Simulation summary

- Se2SnSr (Pmm2): a fit to the RPA's screening (on r2SCAN's bands) inverse range of the dielectric screening 1.15 Å⁻¹
- scheelite-type AsLuO4: r2SCAN shear modulus μ 84 GPa, modulus of elasticity in tension 216 GPa